Calculated properties

Migration of the argon interstitial in Ta<sub>2</sub>N (P-31m) ((001) plane, fastest direction, P_Ar = 1 bar, dilute-solution assumption, ignoring compound formation) was studied in r2SCAN+rVV10 + harmonic transition-state theory on rescaled r2SCAN geometries and vibrations (remark: not checked against measurements; the lowest interstitial has a host atom off its site, which may take a high barrier to reach; in the undisturbed crystal it would dissolve less, bind to vacancies more strongly and perhaps move faster; the small cell strains the saddle, raising its energy), where its log10 P (permeability in atoms/m/s, T = 100 °C) equals -156.5, its log10 P (permeability in atoms/m/s, T = 400 °C) equals -80.2 and its log10 P (permeability in atoms/m/s, T = 800 °C) equals -44.9.
Within PBEsol + harmonic transition-state theory on rescaled r2SCAN geometries and vibrations, migration of the phosphorus interstitial in Ti<sub>2</sub>N (P4<sub>2</sub>/mnm) (in its stable configuration P displaces N and occupies its site, along [001], where diffusion is fastest, P2 pressure of 1 bar, dilute limit assumed, compound formation neglected) (remark: not checked against measurements; the lowest interstitial has a host atom off its site, which may take a high barrier to reach; in the undisturbed crystal it would dissolve less, bind to vacancies more strongly and perhaps move faster; one saddle of the network is mostly a move of host atoms, with an assumed prefactor; a lower path may have been missed; reaching this path from the most stable site may cost more; beyond the dilute limit, so only a formal value) is found to have a log10 P (permeability in atoms/m/s, T = 100 °C) of 15.4 and a log10 P (permeability in atoms/m/s, T = 400 °C) of 15.8.